{"compound": "ZnPd2(010)", "space_group": "Pnma", "system": "4.2 Å film", "method": "revPBE", "theoretical bandgap [eV]": 0.00}
{"compound": "MoWS2Se2", "space_group": "P3m1", "system": "substitutional indium on the molybdenum site (In(Mo)), 1 in 4", "method": "PBE", "remark": "doubtful: the moment doesn't fit the electron count, so bands are partly filled on this k-mesh", "M_tot per cell [μB]": 1.159, "largest single-site spin moment (m_max) [μB]": 0.163}